Computed values

crystal, space group, case, theory, remark, result
ion-pair dissociation of gaseous CaO into Ca⁺ and O⁻ by electron impact, -, -, r2SCAN-D4//ωB97X-D3(BJ), not checked against measurements, 0 K thermochemical limit for the reaction 9.05 eV
"AlN(0001), with NH2 on three in four of the top Al atoms and NH3 on the rest", -, "F atom (bonded to Al of the surface; accepting an H bond from N) of reacted XeF2 (split into Xe (with no bond to the surface), F (with no bond to the surface) and F (on Al)), coverage 1.00 per nm²", r2SCAN+rVV10, the slab has an unscreened polarization field; other products may be lower, "adsorbate–surface F–Al bond length 1.71 angstrom; H-bond distance as acceptor, measured to the H on the donor N 2.01 angstrom; vertical distance above the highest heavy atom of the adsorbate-free surface -0.2 angstrom"
decomposition of adsorbed Al(Me-amd)I to adsorbed Al(Me-amd) and adsorbed I on CoAl(110) terminated by both Al and Co, -, "Me-amd: N,N'-dimethylacetamidinate", harmonic transition-state theory on optB88-vdW//rev-vdW-DF2, the same calculation in rev-vdW-DF2 missed its lab check on barriers, "log10 of the reverse rate constant in s⁻¹ at 300 °C, per site at unit coverages 10.7"
bare Mo(110), -, "ordered monolayer of the thiol C12H23F3S (R-SH → RS* + ½ H2, R = 12,12,12-trifluorododecyl)", BEEF-vdW on rev-vdW-DF2 geometries, this kind of calculation missed its lab check, "surface density that minimises the energy per adsorbed molecule (3.58, 4.09 and 4.77 compared) 3.58 molecules/nm²"
the gas-phase dissociative electron attachment e⁻ + GaHCl → GaCl + H⁻, -, -, PBE0-D3(BJ)//ωB97X-D3(BJ), not checked against measurements, 0 K thermochemical limit for the reaction 0.38 eV
O-modified W(110) (1.2 O nm⁻² added to the bare surface), -, "recoil ejection of O from the surface, individual trajectory of oxygen recoiling perpendicularly outward from the very top of the slab, initial kinetic energy 7.635 eV, 3 O–W bonds to the surface, 0 K, 0.85 nm² cell", r2SCAN molecular dynamics, -, normal component of the O kinetic energy after 5.82 fs 6.00 eV; normal component of the O kinetic energy after 12.95 fs 3.25 eV; normal component of the O kinetic energy after 23.22 fs 1.52 eV; normal component of the O kinetic energy after 34.91 fs 0.91 eV; normal component of the O kinetic energy after 52.47 fs 0.56 eV
the gas-phase reaction Al(Me-amd)(CH3)2 → AlH(CH3)2 + CH3NC(CH3)NCH2, -, "Me-amd: N,N'-dimethylacetamidinate", optB88-vdW//PBE0-D3(BJ), the same calculation in ωB97M-V missed its lab check, ΔH_298K of reaction 302.0 kJ/mol
Al3Lu, Pm-3m, "randomly placed Lu atoms on Al sites, 5.8 per 100 lattice sites, or 8% of the Al sites", PBEsol, -, typical spacing from one lutetium atom to the closest other lutetium atom 3.12 angstrom; typical separation of Lu from its nearest Al neighbour 2.93 angstrom; typical spacing from one aluminum atom to the closest other aluminum atom 2.87 angstrom
wurtzite Al0.67Sc0.33N with compensating vacancies on 4.17% of the cation sites and compensating vacancies on 4.17% of the N sites, -, "stress-free, one quasi-random Al30Sc16N46 cell", HSE06 on r2SCAN+rVV10 geometries, this method missed its lab check, computed VBM–CBM gap (counting any defect levels) 2.76 eV
gas-phase reaction InCl2(NHtBu) → InCl2 + NHtBu, -, -, ωB97M(2)//PBE0-D3(BJ), not checked against measurements, enthalpy of bond dissociation at 298 K 275.2 kJ/mol
ordered In0.75Al0.25As, "P-43m, no. 215", "H interstitial, ordered alloy", r2SCAN+rVV10, -, Bader charge of the H atom in charge state +1 -0.31 e; Bader charge of the H atom in charge state -1 -0.76 e
D019 ZrNi3, -, r2SCAN-relaxed structure, r2SCAN + Boltzmann transport with a constant mean free path, "this method missed its lab check; a component's sign depends on the scattering that is assumed; the bands' parts of the mean Hall coefficient nearly cancel, so unequal scattering could change even its sign; so anisotropic that a polycrystal's value can lie far from the mean", "ordinary low-field Hall coefficient RH for B ∥ a at 295 K (negative for electrons) -4.53 ×10⁻¹⁰ m³/C; ordinary Hall coefficient R0 in the low-field limit (T = 295 K, H ∥ c, negative for electrons) 13.9 ×10⁻¹⁰ m³/C; directional mean of the ordinary Hall coefficient for ωcτ ≪ 1 at 295 K (RH < 0 for electrons) 1.62 ×10⁻¹⁰ m³/C"
Ni2Si, "Pnma, no. 62", "off-center substitutional F at the Ni site, 4c nickel site, first neighbor a silicon atom 2.32 Å away", LAK + defect scattering theory, not checked against measurements, Tr(Δρ0)/(3c) (c → 0) 21.4 μΩ cm per at.%
TiAl, "P4/mmm, no. 123", "(001) cleavage, L10-ordered, one face Ti-terminated and the other Al-terminated, cut across a 2.03 Å interplanar gap", PBEsol on rescaled r2SCAN geometries, not checked against measurements; may be of another magnetic state, "relaxed W_sep (1×1 cell, total for the two surfaces) 4.61 J/m²; rigid W_sep (both faces together, unrelaxed) 4.70 J/m²; ideal cleavage strength (rigid separation, estimated at the opening where the r2SCAN stress peaks) 23.7 GPa"
BAs, "F-43m, no. 216", "(110) APB, electron-doped to 2×10²⁰ free carriers/cm³, after lateral sliding from ideal registry", HSE06 on r2SCAN geometries, not checked against measurements; the cell has little or no gap, planar fault energy 306 mJ/m²
electron-induced dipolar dissociation of gaseous PO2Cl into O⁻ and POCl⁺, -, -, CCSD(T)//ωB97X-D3(BJ), not checked against measurements, 0 K thermochemical limit for the reaction 14.48 eV
an adlayer of NH2 on Si-terminated PtSi(011) (axes b < a < c), -, 1.58 nm² cell, r2SCAN+rVV10//rev-vdW-DF2, "not checked against measurements; the surface itself rearranges; at best metastable in rev-vdW-DF2; may be far too high, as forms that rebuild the surface were set aside", mean energy of formation per adsorbate from NH3(g) and H2(g) at 12.7 per nm² -0.20 eV; mean energy of formation per adsorbate from NH3(g) and H2(g) at 13.3 per nm² 0.02 eV
gaseous AlMe2(SMe), -, name: (methanethiolato)dimethylaluminium, binary-encounter-Bethe (BEB) theory on Hartree-Fock orbitals with an ωB97M-V threshold, not checked against measurements, total EI cross section (10 eV) 0.226 Å²; total EI cross section (12 eV) 1.03 Å²; total EI cross section (15 eV) 2.70 Å²; total EI cross section (20 eV) 6.55 Å²; total EI cross section (30 eV) 11.6 Å²; total EI cross section (50 eV) 15.2 Å²
Be-doped polar orthorhombic Hf0.5Zr0.5O2 (Pca2₁) with Be on 3.12% of cation sites and charge-compensating vacancies on 1.56% of O sites, -, "(111) film, +2% biaxial strain, Zr16Hf15BeO63 SQS cell, single domain, axis 1 = long axis, axis 3 ∥ P (fluorite reference)", PBEsol, not checked against measurements, "d33,f along the film normal 3.16 pm/V"
the reaction CoI2* → CoI* + I* on Co(0001), -, -, optB88-vdW//rev-vdW-DF2, the same calculation in rev-vdW-DF2 missed its lab check; no saddle was found on the path, energy barrier of the proposed pathway from the adsorbed reactant 0.17 eV
bare (100)-oriented silicon surface with asymmetric dimers in a primitive (2×2) pattern, -, "N atom (bonded to 2 N) of intact adsorbed benzotriazole, θ = 0.85 nm⁻²", PBEsol ΔSCF on r2SCAN+rVV10 geometries, "its lab check passed, but had no case like this; less sure, as electrons probably drifted into a level that the hole pulls down", "EB(N 1s) (adsorbate-free surface E_vac = 0, calibrated to one experimental line) 405.51 eV"
β-Si3N4, -, "Ir interstitial, net magnetization 0 μB (q = +3), 1 μB (q = +2)", DD-r2SCAN, "the carrier changes its orbital on the way; such barriers missed their lab check, and real ones can be far lower", "classical barrier for hole capture at charge state +2 (configuration-coordinate diagram) 0.02 eV; Marcus-theory energy barrier to hole capture, initial charge +2 0.02 eV"
m-ZrO2, -, "Ge atom occupying a Zr lattice site paired with a N atom occupying an O lattice site, charge +3, at a 3-fold site of O, C1 symmetry, atom: the defect's N, with 2 O, 1 Ge and 1 Zr as neighbours", r2SCAN, -, on-site force constant along the stiffest axis (all other atoms fixed) 35.2 eV/Å²; on-site force constant along the intermediate principal axis (all other atoms fixed) 22.0 eV/Å²; smallest eigenvalue of the on-site force-constant matrix with all other atoms held fixed 17.2 eV/Å²
gas-phase ion-pair formation e⁻ + BCl2(OEt) → BCl2⁻ + OEt⁺ (rearranged) + e⁻, -, -, PBE0-D3(BJ)//ωB97X-D3(BJ), not checked against measurements, 0 K thermochemical limit for the reaction 10.80 eV
gaseous Cu2(C10H21N2)2 in the saturated vapor over solid Cu2(C10H21N2)2 (C10H21N2 has SMILES CCC(C)N=C(C)[N-]C(C)CC), -, "molecular crystal, space group C2/c, 2 formula units per primitive cell, an ordered model of a disordered crystal", r2SCAN+rVV10//rev-vdW-DF2, "the same calculation in rev-vdW-DF2 missed its lab check on differences between like compounds; melting and decomposition are ignored; the crystal's structure is less sure, from a coarse mesh; a very soft mode may overstate the entropy and pressure", mole fraction at T(P_vap = 1 Torr) 1
the aqueous cleavage of the Si-H bond of Si(OH)3-H by OH⁻, -, "3 further explicit waters, etchant at 1 mol/L, associative path", PBE0-D3(BJ)/SMD//B3LYP-D4, this method missed its lab check, "ΔG‡(25 °C, largest rise from reactants or any earlier minimum) 51.2 kJ/mol; common logarithm of the transition-state theory (TST) rate per bond per second in 1 molar etchant at 25 °C 3.8"
amorphous Ta2O5 surface with an OH density of 4.7 nm⁻², -, "MoCl5 adsorbed on a full inhibitor layer of bis(dimethylamino)dimethylsilane (bound by SiMe2(NMe2)2 + H* → SiC4H12N* + C2H7N; 3.1 per nm²), less one molecule per cell,, 1.27 nm² of surface per supercell", r2SCAN+rVV10, "one patch of a glass that a learned potential made; the adsorbed precursor is ionized, so this holds only at about one per cell; the slab has a lower form", nearest-neighbour distance from the molecule's Cl to surface H 2.03 angstrom; height of the precursor Mo atom above the topmost heavy atom of the undisturbed layer 0.2 angstrom; net Bader charge on the adsorbed molecule -0.58 e
Mo-doped Ir(111) with 0.25 ML Mo substituted in the surface layer, -, -, r2SCAN+rVV10, the added element's arrangement is assumed, "d-band center position of Ir in the first atomic layer, with EF as zero -2.29 eV; d-band center position of Mo in the first atomic layer, with EF as zero -0.63 eV"
rammelsbergite (NiAs2), "Pnnm, no. 58", "r2SCAN-relaxed structure, c < a < b", PBEsol, -, "resistivity–mean free path product for transport along a, constant-λ approximation 15.0 ×10⁻¹⁶ Ω m²; ρ₀λ product along b (constant mean free path approximation) 16.2 ×10⁻¹⁶ Ω m²; resistivity–mean free path product for transport along c, constant-λ approximation 12.8 ×10⁻¹⁶ Ω m²; resistivity-mean free path product ρλ in the constant-λ approximation (from the orientationally averaged conductivity) 14.5 ×10⁻¹⁶ Ω m²"
beta-Ga2O3, "C2/m, no. 12", Na interstitial, r2SCAN, -, "nearest-neighbour distance dNN of Na (neighbour: O), charge +1 1.97 angstrom"
gas-phase reaction ReCp(CO)2(PEt3) → ReCp(CO)2 + PEt3, -, -, a collision-limit estimate on ωB97M-V//PBE0-D3(BJ), not checked against measurements, upper limit of log10 k∞ (k∞ in s⁻¹) at 200 °C -12.8; upper limit of log10 k∞ (k∞ in s⁻¹) at 300 °C -7.0; upper limit of log10 k∞ (k∞ in s⁻¹) at 400 °C -3.0
isolated neutral B–Sc atom pair, -, "lowest electronic state obtained, classical binary collision, repulsive part of the potential only, scandium on boron at rest, incident energy in the lab frame", scalar-relativistic r2SCAN, not checked against measurements, −(1/N)(dE/dx)_n at E = 516 eV 303 eV Å²; −(1/N)(dE/dx)_n at E = 1548 eV 495 eV Å²; −(1/N)(dE/dx)_n at E = 5159 eV 668 eV Å²; −(1/N)(dE/dx)_n at E = 15476 eV 770 eV Å²